| crystal | space group | system | experimental value | functional | remark | result |
|---|---|---|---|---|---|---|
| YRhGe | Pnma | compare: elements | - | PBE | - | V$_{atom}$ (PBE) 18.96 Å³/atom; formation energy (DFT-PBE) -0.986 eV atom⁻¹ |
| NaTiO(BO$_{3}$) | P$\bar{6}$c2 | compare: mixture | - | PBE | - | V$_{atom}$ (PBE) 11.94 Å³/atom; formation energy (DFT-PBE) -2.562 eV atom⁻¹ |
| Pd2SbTm | Fm-3m, No. 225 | compare: mixture | - | PBE | 4f levels left out | V$_{atom}$ (PBE) 19.37 Å³/atom; formation energy (DFT-PBE) -0.857 eV atom⁻¹ |
| K$_{4}$TeI$_{2}$ | P4$_{1}$22 | compare: mixture | - | PBE | - | V$_{atom}$ (PBE) 57.24 Å³/atom; formation energy (DFT-PBE) -1.236 eV atom⁻¹ |
| Hf$_{5}$Si$_{3}$ | P6$_{3}$/mcm | compare: mixture | formation enthalpy -0.7236 eV/atom (298 K) | PBE | - | V$_{atom}$ (PBE) 18.57 Å³/atom; formation energy (DFT-PBE) -0.739 eV atom⁻¹ |
| KCaO$_{6}$(O$_{2}$) | I$\bar{4}$c2 | compare: mixture | - | PBE | - | V$_{atom}$ (PBE) 18.09 Å³/atom; formation energy (DFT-PBE) -0.780 eV atom⁻¹; largest local magnetic moment in PBE 0.29 Bohr magnetons |
| BePt(CN)2 | R3m | compare: mixture | - | PBE | - | V$_{atom}$ (PBE) 10.83 Å³/atom; formation energy (DFT-PBE) 0.013 eV atom⁻¹ |
| Co$_{2}$IO$_{6}$ | P312 | compare: mixture | - | PBE | - | V$_{atom}$ (PBE) 10.67 Å³/atom; formation energy (DFT-PBE) -0.543 eV atom⁻¹; largest local magnetic moment in PBE 2.44 Bohr magnetons |
| MgRh$_{2}$H$_{6}$ | I4/mmm | compare: mixture | - | PBE | - | V$_{atom}$ (PBE) 9.80 Å³/atom; formation energy (DFT-PBE) -0.076 eV atom⁻¹ |
| diyttrium tritelluride | R$\bar{3}$m | compare: structure | - | PBE | - | V$_{atom}$ (PBE) 36.85 Å³/atom; formation energy (DFT-PBE) -1.385 eV atom⁻¹ |
| CaIr4Zn2Ge2 | I4/mmm | compare: mixture | - | PBE | - | V$_{atom}$ (PBE) 16.35 Å³/atom; formation energy (DFT-PBE) -0.399 eV atom⁻¹ |
| MgBe$_{4}$S$_{5}$ | I$\bar{4}$ | compare: mixture | - | PBE | - | V$_{atom}$ (PBE) 15.97 Å³/atom; formation energy (DFT-PBE) -1.102 eV atom⁻¹ |